{"formula": "Ni5GeSb", "sg": "P4/mmm", "xc": "r²SCAN", "Vzz at the Ge nucleus [×10²¹ V/m²]": 1.82, "EFG asymmetry parameter η at the Ge site": 0.00, "abs(CQ) for Ge [MHz]": 8.64, "position of the highest-frequency peak in the germanium NQR spectrum [MHz]": 1.44, "Vzz at the Sb nucleus [×10²¹ V/m²]": -1.63, "EFG asymmetry parameter η at the Sb site": 0.00}
{"formula": "Ce3Si2S8I", "sg": "C2/c", "xc": "r²SCAN", "Vzz at the Si nucleus [×10²¹ V/m²]": -0.94, "EFG asymmetry parameter η at the Si site": 0.44, "Vzz at the I nucleus [×10²¹ V/m²]": -20.0, "EFG asymmetry parameter η at the I site": 0.37, "abs(CQ) for I [MHz]": 333, "position of the highest-frequency peak in the iodine NQR spectrum [MHz]": 97.5}
{"formula": "CrSiSe3", "sg": "R-3", "xc": "r²SCAN+rVV10", "Vzz at the Cr nucleus [×10²¹ V/m²]": -0.91, "EFG asymmetry parameter η at the Cr site": 0.00, "abs(CQ) for Cr [MHz]": 3.31, "position of the highest-frequency peak in the chromium NQR spectrum [MHz]": 1.66, "Vzz at the Si nucleus [×10²¹ V/m²]": -3.90, "EFG asymmetry parameter η at the Si site": 0.00}
{"formula": "filled skutterudite Co4SnSb12", "xc": "r²SCAN", "Vzz at the Co nucleus [×10²¹ V/m²]": -1.67, "EFG asymmetry parameter η at the Co site": 0.00, "abs(CQ) for Co [MHz]": 17.0, "position of the highest-frequency peak in the cobalt NQR spectrum [MHz]": 3.64, "Vzz at the Sn nucleus [×10²¹ V/m²]": 0.00, "Vzz at the Sb nucleus [×10²¹ V/m²]": -17.9}
{"formula": "Sr2CuTaO6", "sg": "C2/m", "xc": "r²SCAN", "Vzz at the Sr nucleus [×10²¹ V/m²]": 3.30, "EFG asymmetry parameter η at the Sr site": 0.96, "abs(CQ) for Sr [MHz]": 24.4, "position of the highest-frequency peak in the strontium NQR spectrum [MHz]": 3.74, "Vzz at the Cu nucleus [×10²¹ V/m²]": -19.5, "EFG asymmetry parameter η at the Cu site": 0.03}
{"formula": "ordered LaRh2In0.5Ga1.5", "sg": "P-4m2", "xc": "r²SCAN", "Vzz at the La nucleus [×10²¹ V/m²]": 2.02, "EFG asymmetry parameter η at the La site": 0.03, "abs(CQ) for La [MHz]": 10.1, "position of the highest-frequency peak in the lanthanum NQR spectrum [MHz]": 2.16, "Vzz at the In nucleus [×10²¹ V/m²]": -3.37, "EFG asymmetry parameter η at the In site": 0.00}
{"formula": "Fr3Pb2F7", "sg": "I4/mmm", "xc": "r²SCAN", "Vzz at the Pb nucleus [×10²¹ V/m²]": -4.14, "EFG asymmetry parameter η at the Pb site": 0.00}
{"formula": "Ti2NbIr5", "sg": "Pbam", "xc": "r²SCAN", "Vzz at the Ti nucleus [×10²¹ V/m²]": 0.71, "EFG asymmetry parameter η at the Ti site": 0.89, "abs(CQ) for Ti [MHz]": 4.26, "position of the highest-frequency peak in the titanium NQR spectrum [MHz]": 0.835, "Vzz at the Nb nucleus [×10²¹ V/m²]": -4.89, "EFG asymmetry parameter η at the Nb site": 0.86}